Calculated properties

PET-OMat-S (machine-learned potential) gives BiSn₄Cu₂Ni₆Sb [P1] a volume of 17.4 Å³ per atom.
WC gives Pd₃Cu₅Ru [Imm2] a D(E) averaged from about 0.2 eV below to about 0.2 eV above EF of 0.932 states/eV per atom, a spin polarisation near the Fermi level of -23.83 % and a maximum local spin moment of 0.826 μ_B.
DFT-PBEsol predicts that Ba₃GeO [Pm-3m] has a longitudinal sound velocity vl (polycrystalline) of 3.792 km/s, a vt (polycrystal) of 2.241 km/s and an elastic Debye temperature θD of 237.0 K.
DFT (LDA) gives rhombohedral S [R-3] (+2.25% biaxial strain in the (0001) plane, other dimensions held) an electron effective mass m* of 0.68 m_e.
rMGGAC gives ordered PbZnS₁.₅Te₀.₅ [Amm2] (pressure: 1 GPa) a computed E_gap of 0.63 eV.
DFT-PBEsol gives TaTi₅ [P-62m] (uniaxial [0001] strain of -1.2%) a D(E) averaged from about 0.2 eV below to about 0.2 eV above EF of 1.485 states/eV per atom, an elastic strain energy of 1.428 meV atom⁻¹ and a σ (uniaxial, tension positive) of -1.923 GPa.
DFT-PBEsol gives cubic double perovskite barium yttrium niobate (uniaxial [111] strain of -0.5%) a static relative permittivity of 79.8. As measured, unstrained Ba2YNbO6 (Fm-3m) has a static permittivity of 33 (at 1 MHz).
RPA@r²SCAN predicts that MgCu₂Au [I-4m2] has an enthalpy of formation of -0.22 eV/atom.
hybrid DFT (HSE06) predicts that InN [P63/mmc] has a computed E_gap of 0.33 eV. Experimentally, InN (P63mc) has a band gap of 0.67 eV (direct).
DFT-PBEsol predicts that Mn2AlIn [P4/mmm] has an incompressibility of 124 GPa.
DFT-PBEsol gives ScSiGeTaO₈ [I-4m2] (biaxially strained by +0.8% in the (001) plane) an electron effective mass m* of 1.92 m_e.
DD-r²SCANH predicts that TiMg₈Si₃O₁₆ [Pm] has a computed E_gap of 8.34 eV.
DFT-PBEsol gives MnRePt6Ni [Fmm2] (remark: doubtful) a volume of 14.1 Å³ per atom.
DFT-PBEsol predicts that ZnRh₂Hf₂ [P4/mbm] has a D(E) averaged from about 0.2 eV below to about 0.2 eV above EF of 0.777 states/eV per atom.
hybrid DFT (HSE06) predicts that Ba2HfO4 [I4/mmm] (at 15 GPa) has a volume of 15.0 Å³ per atom.
WC gives VMnInF₆ [P312] a maximum local spin moment of 4.399 μ_B.